With r²SCAN+rVV10, we obtain for the reaction BH3(g) → BH2* + H* (dissociative adsorption; BH2 goes to the Sn atom and H to the Ge atom) at the two atoms of one dimer (bare Ge and bare Sn) on 2×1-reconstructed Ge(001), otherwise H-terminated (2.56 nm² slab cell) a bond distance of the new B-Sn bond in the product state of 2.22 Å and a bond distance of the new H-Ge bond in the product state of 1.55 Å.